Calculated properties

When InAlO3 in Imma is calculated with AM05 (remark: doubtful: it includes the strain energy of another functional's geometry), the formation energy from the elements is -2.2 eV per atom.

We ran PBEsol+D3 on Mg$_{5}$ZnSe$_{6}$ in Cmmm and found that its formation energy from the elements is -1.2 eV per atom.

We ran DFT-PBEsol on Hf$_{3}$MoN$_{4}$ in Cmmm (remark: doubtful) and found that its formation energy from the elements is -1.5 eV per atom.

We ran DFT (LDA) on Al$_{2}$NP in P$\bar{6}$m2 and found that its formation energy from the elements is 0.0 eV per atom.

When ThCd2 in P6/mmm is calculated with DFT-r2SCAN, the formation energy from the elements is -0.2 eV per atom.

When CuScAsCl in R3m is calculated with PBE+D3(BJ), the formation energy from the elements is -0.7 eV per atom.

We ran DFT-r2SCAN on ordered PbSe$_{0.25}$S$_{0.25}$Te$_{0.5}$ in P4/mmm and found that its formation energy from the elements is -0.5 eV per atom.

When RuBN$_{2}$ in P$\bar{6}$m2 is calculated with DFT-PBE (remark: doubtful: it includes the strain energy of another functional's geometry), the formation energy from the elements is 0.7 eV per atom.

When CdCu$_{3}$O$_{4}$ in Pm$\bar{3}$m is calculated with revPBE, the formation energy from the elements is -0.5 eV per atom.

We ran DFT-PBE on ordered Ba$_{0.5}$Sr$_{0.5}$NbO$_{3}$ in P4/mmm and found that its formation energy from the elements is -2.8 eV per atom.

We ran MS2 on Re$_{3}$MoO$_{12}$ in P4/mmm (remark: doubtful: it includes the strain energy of another functional's geometry) and found that its formation energy from the elements is -1.7 eV per atom.

We ran DFT (LDA) on InGa$_{2}$P$_{2}$As in Imm2 and found that its formation energy from the elements is -0.3 eV per atom.